When BiF5 (solid) (chain structure, space group I4/m, 1 formula unit per primitive cell) is calculated with rev-vdW-DF2 (remark: the crystal's bond lengths may be wrong, to judge by measurements), the density ρ is 5.462 g/cc, the lattice constant a is 6.533 Å, the lattice constant c is 4.331 Å and the wavenumber of the lowest-lying optical phonon at the Brillouin zone center is 102 cm^-1.

When tetragonal P42/nmc HfO2 co-doped with Sc on 6.25% of cation sites and H on 3.12% of anion sites (zero external stress, random alloy modelled by one Hf30Sc2O62H2 SQS) is calculated with r2SCAN+rVV10, the density ρ is 10.155 g/cc.

When Cl randomly substituted for Si in nickel disilicide (Fm-3m) (4% of Si sites, equivalent to 2.9 per 100 total lattice sites) is calculated with DFT (PBEsol) (remark: many defects may have changed form on relaxing), the density ρ is 4.81 g/cc and the (V − V_perfect)/V_perfect at equal number of lattice sites (uncertainty ≥ 0.5 pp) is 1.8 %.

When Ag randomly substituted for Cu in copper (Fm-3m) (12.0 defects per 100 lattice sites) is calculated with DFT (PBEsol), the density ρ is 9.54 g/cc and the (V − V_perfect)/V_perfect at equal number of lattice sites (uncertainty ≥ 0.5 pp) is 6.5 %.

We ran DFT (PBEsol) on randomly placed interstitial N atoms in CoSi (P213) (6.2 per 100 lattice sites, begun with parallel moments) and found that its density ρ is 6.58 g/cc and its (V − V_perfect)/V_perfect at equal number of lattice sites (uncertainty ≥ 0.5 pp) is 6.1 %.

We ran rev-vdW-DF2 on solid Li2(C11H26N3)2 (C11H26N3 has SMILES CN(C)CCN(C)CC[N-]C(C)(C)C) (molecular crystal, space group P21/c, 4 formula units per primitive cell, an ordered model of a disordered crystal) and found that its density ρ is 1.031 g/cc and its lattice parameter along the unique axis is 9.485 Å.

When amorphous Ta60Al15C25 (a-Ta60Al15C25) (structure obtained by quenching the liquid) is calculated with DFT (PBEsol) (remark: a learned potential made the glass), the density (ρ) is 13.1 g/cc.

We ran r2SCAN+rVV10 on charge-compensated Ho-doped tetragonal ZrO2 (P42/nmc) with Ho on 18.8% of cation sites and vacancies on 4.69% of O sites (zero external stress, random alloy modelled by one Zr26Ho6O61 SQS) (remark: nearer to cubic than to tetragonal) and found that its density ρ is 6.618 g/cc and its effective frequency of the polar phonons is 246 cm^-1.

We ran r2SCAN+rVV10 on polar orthorhombic (Pca21) HfO2 with Ba on 6.25% of the cation sites and compensating vacancies on 3.12% of the O sites ((111) film, +2% biaxial strain, one Hf30Ba2O62 SQS) and found that its density ρ is 10.018 g/cc and its effective frequency of the polar phonons is 254 cm^-1.

When Zn randomly substituted for Ru in ruthenium (P63/mmc) (6.2 defects per 100 lattice sites) is calculated with DFT (PBEsol), the density ρ is 12.4 g/cc and the (V − V_perfect)/V_perfect at equal number of lattice sites (uncertainty ≥ 0.5 pp) is 0.1 %.

We ran DFT (PBEsol) on amorphous Ti30Si45N25 (melt-quenched) (remark: a learned potential made the glass) and found that its density (ρ) is 3.75 g/cc.

When F randomly substituted for Rh in rhodium aluminide (Pm-3m) (12% of Rh sites, equivalent to 6.1 per 100 total lattice sites) is calculated with DFT (PBEsol) (remark: many defects may have changed form on relaxing), the density ρ is 7.52 g/cc and the (V − V_perfect)/V_perfect at equal number of lattice sites (uncertainty ≥ 0.5 pp) is 0.7 %.